{"compound": "clean InP(110)", "system": "surface In atom (bonded to 3 P, and to N of the adsorbate; 0.3 Å below the adsorbate-free surface's top heavy atom) beside intact adsorbed SiMe3(NMe2), coverage = 0.68/nm2", "method": "HSE06 ΔSCF on r2SCAN+rVV10 geometries", "remark": "its lab check passed, but had no case like this; its calibration, in a metal, may not carry over", "In 3d5/2 BE (vs. E_vac of the adsorbate-free surface, one-point calibration to experiment) [eV]": 449.25}
{"compound": "P in place of Ti at the coincidence-lattice heterointerface of C54 TiSi2(001) and Ta-terminated WC-type TaN(0001)", "system": "one solute per 1.38 nm² of interface, 7:19 surface-cell match, rotation angle 4.2°, TaN under -1.2% and -1.8% in-plane strain, a shortest, c longest", "method": "r2SCAN meta-GGA", "remark": "not checked against measurements; an idealized interface, with no sites tried inside the TaN; the host has moments that may be an artifact; may depend strongly on the coverage; the conductor would break within itself first", "E_seg,FS (substitutional site in bulk TiSi2, solute on the TiSi2 fracture surface, negative if favourable) [eV]": -4.74}
{"compound": "α-quartz SiO2", "space_group": "P3221", "system": "F on O's site next to S on O's site, net spin 1 μB at charge 0 and 0 μB at charge -1, in a metastable form at charge -1", "method": "HSE06 hybrid DFT", "remark": "one charge is never the lowest (negative U)", "(0/−) thermodynamic transition level above the valence band edge [eV]": 5.66, "(0/−) thermodynamic transition level below the conduction band edge [eV]": 2.16}
{"compound": "GaAs(110) slab, initially bare, with O surface coverage of 8.9 atoms per square nanometre", "system": "removal of one surface atom as AsO(g), 1.35 nm² supercell", "method": "rev-vdW-DF2//r2SCAN+rVV10", "remark": "not checked against measurements; a rebuilt layer, which a real surface needn't reach; an upper bound", "E_rem, lowest value among the sites found, any ligands sourced from the surface [eV]": 4.22}
{"compound": "indium zinc oxide (amorphous, 2 In per 1 Zn)", "system": "In atom (with a share of the trapped electrons; neighbours O at 2.08, 2.10, 2.17 and 2.27 Å; nearest metal In at 2.77 Å; 3.09 Å from the defect) at interstitial H (charge -1; as a hydroxyl; nearest metals Zn at 2.4 Å, Zn at 2.5 Å, In at 2.7 Å, In at 2.8 Å and In at 3.0 Å)", "method": "r2SCAN meta-GGA", "remark": "such values missed their lab check, which had only other elements; a learned potential made the glass; metals trap two of the electrons, and in HSE06 such forms are almost never as stable as charge +1; includes a lasting rearrangement of the glass", "¹¹⁵In NQCC (C_Q) [MHz]": 143, "asymmetry ηQ of the quadrupole coupling tensor": 0.09}
{"compound": "single-layer MoS2 in which S has been replaced by Cl at a density of 8.6 per square nanometre", "system": "recoil ejection of MoCl from the surface, MoCl (bridging ligands included) given a 12.84 eV kick normal to and out of the surface, 3 Mo-S, 2 Mo-Cl and 2 Cl-Mo bonds to the surface, Mo lying 1.97 Å below the top atom, 1.40 nm² lateral cell, 0 K, one MD run, desorbing fragment = kicked atoms with retained ligands, minus any that broke loose", "method": "r2SCAN molecular dynamics", "force pulling the departing fragment back at t = 147.56 fs [eV/Å]": 1.08, "force pulling the departing fragment back at t = 177.28 fs [eV/Å]": 1.37, "force pulling the departing fragment back at t = 219.75 fs [eV/Å]": 1.10, "force pulling the departing fragment back at t = 270.71 fs [eV/Å]": 0.31, "force pulling the departing fragment back at t = 314.7 fs [eV/Å]": 0.83, "force pulling the departing fragment back at t = 369.91 fs [eV/Å]": 0.30}
{"compound": "single Ag adatom on the Ir(110) surface", "method": "RPBE", "remark": "the same calculation in r2SCAN+rVV10 missed its lab check on barriers", "lowest hopping diffusion barrier [eV]": 0.357, "Ed (hopping, second easiest direction) [eV]": 0.671, "Ea for exchange with a surface atom [eV]": 1.289}
{"compound": "single cobalt adatom on Ru(0001) whose surface layer is a quarter Zn", "method": "DFT (PBEsol)", "remark": "the added element's arrangement is assumed", "nearest Ru neighbor distance at the minimum-energy binding site [Å]": 2.31, "height above the topmost atom of the clean surface at the most stable adsorption site [Å]": 1.36, "QTAIM (Bader) charge at the minimum-energy site [e]": 0.08, "abs(ms) of the adatom from Hirshfeld partitioning, lowest-energy adsorption site [μB]": 1.56}
{"compound": "monoclinic HfO2", "space_group": "P21/c", "system": "W on Hf's site next to Zr on Hf's site, charge 0, spin 1, about C1 symmetry, nucleus: O with 1 Zr at 2.04 Å, 1 W at 2.05 Å and 1 Hf at 2.11 Å, 2.05 Å from the atom with the most spin", "method": "r2SCAN on HSE06 geometries", "¹⁷O nuclear quadrupole coupling e²Qq/h [MHz]": -2.69, "Voronoi spin population of the atom [electrons]": 0.086}
{"compound": "hydroxylated cubic bixbyite In2O3(111) with 3.4 bridging OH groups per nm²", "system": "reaction O-Sn(OMe)3* + H2O → O-Sn(OH)(OMe)2* + MeOH (co-reactant's ligand exchange; following O-H* + Sn(OMe)4 → O-Sn(OMe)3* + MeOH; the grafted Sn is bonded to two O of the surface), 1.78 nm² supercell", "method": "r2SCAN+rVV10", "QTAIM (Bader) charge of the reacting In atom at the transition state [e]": 1.96, "QTAIM (Bader) charge of the reacting Sn atom at the transition state [e]": 2.51, "QTAIM (Bader) charge of the reacting H atom at the transition state [e]": 0.63}
{"compound": "unsupported 6-cation-layer (111) slab cleaved from ferroelectric o-ZrO2 (Pca21)", "system": "polar axis c, with 1 × (OH⁻ added on the positive face and H⁺ added on the negative face), doped with 2 N for O and 1 O vacancy per 46 Å² cell, dopants in the outermost cation layer at the polarization's negative face", "method": "one-shot HSE06 on r2SCAN+rVV10 orbitals and geometries", "remark": "not checked against measurements; includes a lasting rearrangement of the host", "solution energy with NH3 consumed and H2O released [eV per N]": 2.197}
{"compound": "SiH2Cl2* → SiH2Cl* + Cl* step on Si-terminated t-WSi2(112) at a CH3 precoverage of 4.8 nm⁻²", "system": "supercell area of 1.24 nm²", "method": "RPBE//rev-vdW-DF2", "remark": "the barrier may be too high, as the path starts above the reactants' lowest state; the layer rearranges into a higher form than its reference, and a lower one may exist", "apparent activation barrier, referenced to the gas-phase reactant [eV]": 2.61, "difference in gas-referenced transition-state energy between the covered and clean surfaces (covered − clean) [eV]": 1.83}
{"compound": "clean GaAs(001)-c(4×4)β, strained by +3.0% in its plane", "system": "neutral P atom on As's site, 1.35 nm² supercell", "method": "r2SCAN+rVV10", "remark": "this method missed its lab check", "E_seg, L8 → L1 (negative if favorable) [eV]": 0.34, "segregation energy from the eighth atomic layer to the second atomic layer (a fourfold site next to two anions) (negative if favourable) [eV]": 0.10, "segregation energy from the eighth atomic layer to the second atomic layer (a threefold site next to one anion) (negative if favourable) [eV]": 0.21, "segregation energy from the eighth atomic layer to the fourth atomic layer (negative if favourable) [eV]": -0.10, "segregation energy E(L6) − E(L8) [eV]": 0.01}
{"compound": "rutile SnO2", "system": "Mn_Sn center, neutral charge state, spin moment 3 μB, defect density 1×10²⁰ cm⁻³", "method": "r2SCAN + T-matrix and Boltzmann transport", "remark": "this method missed its lab check; leaves out scattering by the defect's spin or reorientation", "lattice thermal conductivity perpendicular to the c axis at 300 K [W/(m·K)]": 35.9, "κph(300 K) along c [W/(m·K)]": 50.7}
{"compound": "Mn diffusion along the coincidence interface of Cu(111) with N-terminated wurtzite AlN(000-1)", "system": "13:9 supercell match, relative rotation 13.9°, with the strain (-2.2% and -2.2%) applied to AlN", "method": "DFT (PBEsol)", "remark": "the same calculation in r2SCAN missed its lab check; an idealized interface; may depend on the cell's width; the cell's two interfaces act on each other across the thin layer", "segregation energy, E_seg, with respect to the most stable bulk site in Cu (negative for attraction) [eV]": -0.88}
{"compound": "Si0.5Ge0.5(100)-(2×1) with its dimer atoms each bearing one Cl", "system": "etch step (*Ge)(*Si)(*SiCl)GeCl + Cl(g) → (*Ge)(*SiCl)GeCl2 + *Si• (Cl• breaking the Ge-Si back bond, from the Ge side), at a site where one Ge atom starts bonded to Cl at 2.16, Si at 2.41, Si at 2.47, Ge at 2.44 Å, 1.22 nm² cell", "method": "r2SCAN+rVV10", "remark": "one random arrangement of the alloy; without the halogen atom's spin-orbit coupling", "ΔZPE of adsorption before reaction [eV]": 0.01}